Calculated properties

Formula, Functional, Bulk-to-site segregation energy [eV], Electron Schottky barrier shift Δφ_Bn [eV], Added volume ΔV from the dopant [Å^3]
"Sn for Ge in plane 4 (site 5, with 1 Ge and 3 Si as neighbours) at a contact of amorphous Ti0.50(Si,Ge)0.50 on Si0.5Ge0.5, wide sample 3", "r2SCAN (VASP, relaxed)", 0.0384, -0.00802, 5.30